the N-decorated Σ9 (114)[1-10] symmetric tilt grain boundary in bcc Mo (interstitial dopant, areal concentration 4.75×10¹⁸ m⁻²) was studied in r²SCAN + Landauer transport (remark: this method missed its lab check on pure metals' clean boundaries), where its increase in resistance-area product over the clean boundary equals 0.225 fΩ m², its specific resistance (resistance × area) equals 1.12 fΩ m², its ⟨R⟩, average electron reflection probability equals 57.8 % and its specific Landauer conductance (per unit area) equals 0.5183 ×10¹⁵ S/m².

silicon at a coherent Σ3 (111)[1-10] twin boundary in face-centered cubic copper (dopant on Cu site, 1.51 dopant atoms/nm²) was studied in r²SCAN + Landauer transport (remark: this method missed its lab check on pure metals' clean boundaries; the solute hardly binds there; the solute's site lies off the boundary plane; may not be converged), where its increase in resistance-area product over the clean boundary equals 0.0562 fΩ m², its specific resistance (resistance × area) equals 0.0813 fΩ m², its ⟨R⟩, average electron reflection probability equals 8.32 % and its specific Landauer conductance (per unit area) equals 1.023 ×10¹⁵ S/m².

Within PBEsol + Landauer transport, interstitial O at the (10 -6 -4 1)/(8 -6 -2 -9) asymmetric grain boundary (70°) of hcp Ru (number 11 of 137 candidate sites, most stable first, ranked by a machine-learned force field, solute areal density 0.99 nm⁻²) (remark: the same calculation in r2SCAN missed its lab check on pure metals' clean boundaries) is found to have an increase in resistance-area product over the clean boundary of 0.061 fΩ m², a specific resistance (resistance × area) of 0.824 fΩ m², a mean electron reflection probability for incidence from the (10 -6 -4 1) grain of 53.6 %, a mean electron reflection probability for incidence from the (8 -6 -2 -9) grain of 59.2 % and a specific Landauer conductance (per unit area) of 0.6846 ×10¹⁵ S/m².